Simulation summary

1. monoclinic Ni3Co5Fe8 [P2/m, #10], +1.6% (001) biaxial strain: EAM (force field) (remark: doubtful: it relaxed to a cell whose proportions differ from the given one's by over 8%) energy relative to the unstrained cell 3.047 meV/atom, mean in-plane stress, positive in tension 2.695 GPa
2. osbornite (TiN), uniaxial strain ε = -1% along [001]: MEAM (force field) energy relative to the unstrained cell 1.875 meV/atom, uniaxial stress, positive in tension -6.402 GPa
3. orthorhombic ordered Ge0.5Si0.5O2 [Cmmm, #65], uniaxial strain ε = +2% along [010]: DFT-PBE energy relative to the unstrained cell 4.447 meV/atom, uniaxial stress, positive in tension 7.805 GPa
4. trigonal Si7C [P3m1, #156], uniaxial strain ε = +0.8% along [11-20]: Tersoff (force field) energy relative to the unstrained cell 0.444 meV/atom, uniaxial stress, positive in tension 1.017 GPa
5. WS2, sheet, -1% biaxial strain in its plane: DFT-PBE energy relative to the unstrained cell 3.473 meV/atom, mean in-plane stress, positive in tension -1.837 N/m
6. zinc-blende AlP, uniaxial strain ε = -0.8% along [110]: PET-OMAD-S (machine-learned potential) energy relative to the unstrained cell 0.527 meV/atom, uniaxial stress, positive in tension -0.982 GPa
7. rhombohedral MoReNa2O6 [R-3, #148], +1.2% [1-100]/[0001] shear strain: SevenNet-0 (machine-learned potential) energy relative to the unstrained cell 0.132 meV/atom, shear stress 0.318 GPa
8. rhombohedral ordered Mg0.4Zn0.6O [R3m, #160], +2.4% (0001) biaxial strain: DFT-PBEsol energy relative to the unstrained cell 9.472 meV/atom, mean in-plane stress, positive in tension 5.879 GPa
9. monoclinic CrMo2NbN4 [P2/m, #10], uniaxial strain ε = +2.25% along [100]: PET-OMat-S (machine-learned potential) energy relative to the unstrained cell 5.445 meV/atom, uniaxial stress, positive in tension 7.675 GPa
10. WGeSi2O8 [C2/m], +1% uniaxial strain along [010]: DFT-PBEsol energy relative to the unstrained cell 1.074 meV/atom, uniaxial stress, positive in tension 4.014 GPa
11. BaCu2SnSe4 [Ama2], -2.4% biaxial strain in the (100) plane: PET-OMAD-S (machine-learned potential) energy relative to the unstrained cell 5.658 meV/atom, mean in-plane stress, positive in tension -1.511 GPa
12. rhombohedral NiCoSi4 [R-3m, #166], uniaxial strain ε = +0.75% along [0001]: GFN1-xTB (tight binding) energy relative to the unstrained cell 0.299 meV/atom, uniaxial stress, positive in tension 0.846 GPa
13. hexagonal Ru3Mo [P-6m2, #187], uniaxial strain ε = +1.5% along [11-20]: PET-OMat-S (machine-learned potential) energy relative to the unstrained cell 3.011 meV/atom, uniaxial stress, positive in tension 4.468 GPa
14. cubic PbGeO3 [Pm-3m, #221], uniaxial strain ε = +1% along [001]: vdW-DF-cx energy relative to the unstrained cell 0.761 meV/atom, uniaxial stress, positive in tension 2.000 GPa
15. tetragonal ordered InAs0.5P0.5 [P-4m2, #115], +2.4% (001) biaxial strain: DFT (LDA) energy relative to the unstrained cell 7.644 meV/atom, mean in-plane stress, positive in tension 1.909 GPa
16. Zr2TiNiSi4 [Pm], -1% uniaxial strain along [010]: PET-OMat-S (machine-learned potential) energy relative to the unstrained cell 0.675 meV/atom, uniaxial stress, positive in tension -1.448 GPa